{"formula": "Fm-3m Al(111) on P-3m1 SrMg2Sb2(0001), fit 2", "xc": "r2SCAN+rVV10", "shortest distance across [Å]": 2.76, "interface dipole [eV]": 0.607}
{"formula": "film of Cu(100) on ZnAl2S4(100)", "xc": "r2SCAN+rVV10", "shortest distance across [Å]": 2.24, "interface dipole [eV]": -0.691}
{"formula": "film of HfO2(001) [Pbca] on SiO2(001) [P4_12_12]", "xc": "r2SCAN+rVV10", "shortest distance across [Å]": 1.68, "interface dipole [eV]": -2.55}
{"formula": "R-3m CuRhO2(11-20) on Fd-3m C(111), fit 2", "xc": "r2SCAN+rVV10", "shortest distance across [Å]": 1.37}
{"formula": "Im-3m Fe(111) on R-3m Sb2Te2Se(0001)", "xc": "r2SCAN+rVV10", "shortest distance across [Å]": 2.66, "interface dipole [eV]": -0.318}
{"formula": "film of cubic ZrO2(110) on trigonal SiO2(10-10)", "xc": "r2SCAN+rVV10", "shortest distance across [Å]": 1.61}
{"formula": "film of Ir2P(110) on InGaN2(100) [wurtzite (11-20)]", "xc": "r2SCAN+rVV10", "shortest distance across [Å]": 2.19, "interface dipole [eV]": 0.901}
{"formula": "film of Au(111) on Na3As(0001)", "xc": "r2SCAN+rVV10", "shortest distance across [Å]": 2.91, "interface dipole [eV]": 2.77}
{"formula": "Im-3m Ta(110) on I-42d AgGaSe2(101)", "xc": "r2SCAN+rVV10", "shortest distance across [Å]": 2.56, "interface dipole [eV]": -0.0785}
{"formula": "film of InBi(001) on YN(100)", "xc": "r2SCAN+rVV10", "shortest distance across [Å]": 2.82, "interface dipole [eV]": 1.29}
{"formula": "Fm-3m HoTe(100) on Pn-3m Cu2O(111)", "xc": "r2SCAN+rVV10", "shortest distance across [Å]": 2.04, "interface dipole [eV]": -1.26}
{"formula": "P-6m2 WC(10-11) on Cc Cu2SiSe3(010)", "xc": "r2SCAN+rVV10", "shortest distance across [Å]": 2.03, "interface dipole [eV]": -0.792}